[PBEsol] PbH4 (space group Cmcm): mean density of states in a window of roughly ±0.2 eV centred on EF = 0.147 states/eV per atom
[PBEsol] monoclinic CoNiSi2 (space group P21, monoclinic): mean density of states in a window of roughly ±0.2 eV centred on EF = 0.418 states/eV per atom
[LDA] tetragonal ordered Ta0.5Nb0.5C (space group P4/mmm, tetragonal), cell parameters taken from TaNbN2 (remark: doubtful): mean density of states in a window of roughly ±0.2 eV centred on EF = 0.316 states/eV per atom
[optB88-vdW] tetragonal FePtNi6 (space group P4/mmm, tetragonal): mean density of states in a window of roughly ±0.2 eV centred on EF = 1.285 states/eV per atom, spin polarization near the Fermi level = -61.76 %, largest single-site spin moment (m_max) = 2.823 μ_B